Simulation summary

Formula	Space group	System	Theory	Remark	Result
VNi<sub>5</sub>	#12	uniaxial [001] strain of +0.5%	DFT-LDA	-	density of states within about 0.2 eV of the Fermi energy 1.040 states/eV per atom
MgYNO	#26	-	hybrid DFT (HSE06)	-	volume per atom 14.3 Å3/atom
Cu<sub>2</sub>CdSiS<sub>2</sub>Te<sub>2</sub>	#5	uniaxial [001] strain of +2%	r2SCAN+D3(BJ)-ATM	-	computed min. direct gap 0.977 eV
YSc<sub>2</sub>InN<sub>4</sub>	#123	under biaxial strain of +2% in the (001) plane, other dimensions fixed	SOGGA	without LO-TO splitting	highest optical phonon frequency at Γ 516 cm-1
YInAl2N4	I-4	-	DFT (PBEsol)	-	static relative permittivity 11.4
Ca<sub>6</sub>CuAu<sub>2</sub>Bi<sub>3</sub>	#71	-	DFT (PBEsol)	-	volume per atom 26.0 Å3/atom
stannite CCdTS	#121	at p = 1.5 GPa	DFT (r2SCAN)	-	lowest zone-centre optic mode frequency (negative when imaginary) 58.52 cm-1
RbPtH<sub>2</sub>	#63	-	hybrid DFT (HSE06)	-	volume per atom 21.1 Å3/atom
Co<sub>2</sub>AlSi	#71	-	HSE12s	-	density of states within about 0.4 eV of the Fermi energy 0.282 states/eV per atom; spin polarization near the Fermi level -30.40 %; maximum local spin moment 1.175 Bohr magnetons
CsScS2	C2/c	-	hybrid DFT (HSE06)	-	computed min. direct gap 3.730 eV
L10 AuPd	P4/mmm	-	r2SCAN+rVV10	-	density of states within about 0.4 eV of the Fermi energy 0.767 states/eV per atom
YRhSi	P4/nmm	-	DFT (PBEsol)	-	elastic modulus C<sub>33</sub> 148.8 GPa; elastic modulus C<sub>44</sub> 66.16 GPa; ν<sub>VRH</sub> 0.253; longitudinal sound speed in the polycrystalline material 5.640 km/s; polycrystalline transverse sound velocity 3.243 km/s; θ<sub>D</sub> from elastic constants 407.0 K
ordered Sc<sub>0.875</sub>Al<sub>0.125</sub>N	#65	-	DFT (PBEsol)	-	volume per atom 10.8 Å3/atom
BaCuGe<sub>3</sub>	#107	-	DFT (PBEsol)	-	bulk resistivity at room temperature 13.3 uOhm cm
Ni3In2Ge	P6/mmm	-1.6% biaxial strain in the (11-20) plane	PET-MAD-S 1.6 (machine-learned potential)	-	lowest zone-centre optic mode frequency (negative when imaginary) 56.12 cm-1
zinc aluminum selenide	#111	-	DFT (PBEsol)	without LO-TO splitting	highest optical phonon frequency at Γ 403 cm-1